At the ωB97X-D3(BJ) level, gaseous Nb(SiMe3)F4 (name: tetrafluoro(trimethylsilyl)niobium) shows a largest F-Nb-Si angle of 113 degrees.